Computed values

bare Ru(0001) vs. methylated amorphous SiO₂ standing in for SiOCH, σ(Si-CH₃) = 2.8 nm⁻², σ(OH) = 1.4 nm⁻², initial uptake of (2,4-dimethylpentadienyl)(ethylcyclopentadienyl)ruthenium after the inhibitor (dimethylamino)trimethylsilane (100 Pa; a full layer wherever it stays), at 10 Pa precursor | transition-state theory on r2SCAN+rVV10 (no better than guessing on published processes) (remark: this method missed its lab check on sticking probabilities; first steps on ideal surfaces, not a film's selectivity; one patch of a glass that a learned potential made; the slab may have a lower form; this approach missed its lab check on selectivity; uptake on Ru(0001) may be too high; uptake on SiOCH is rough) | log10 of the uptake rate on Ru(0001) over that on SiOCH (150 °C): 12.4 | log10 of the uptake rate on Ru(0001) over that on SiOCH (250 °C): 9.2 | log10 of the uptake rate on Ru(0001) over that on SiOCH (350 °C): 7.5